| Crystal | Case | Method | Remark | Host-core-aligned shift of the conduction band minimum (CBM) with doping [eV] | Fraction of spectral weight preserved at the conduction band edge [%] | Proportion of the CBM wavefunction residing on Mg [%] |
|---|---|---|---|---|---|---|
| Si (Fd-3m) substitutionally doped with 1.5×10²¹ cm⁻³ Mg (3.12 at.%) | neutral dopants arranged periodically, fixed undoped r2SCAN cell, without spin-orbit interaction | TASK on r2SCAN geometries | not checked against measurements; its carriers are neither clearly free nor bound | 0.169 | 92 | 1.0 |
| 3C-SiC:Mg (F-43m, [Mg] = 3.0×10²¹ cm⁻³, 6.25% of Si sites) | neutral dopants arranged periodically, fixed undoped r2SCAN cell, without spin-orbit interaction | HSE06 on r2SCAN geometries | not checked against measurements; its carriers are neither clearly free nor bound | 0.187 | 97 | 1.9 |